DFT results

compound	symmetry	case	functional	remark	harmonic mean of the directional hole effective masses [m0]
CdSnMgO3	Pmm2, orthorhombic	-	PBE	-	1.358
zinc metavanadate (ZnV2O6)	C2, monoclinic	(001) biaxial strain, ε∥ = +2.4%, ε⊥ = 0	r²SCAN	doubtful: this method may have relaxed the cell to another structure than the given one	2.296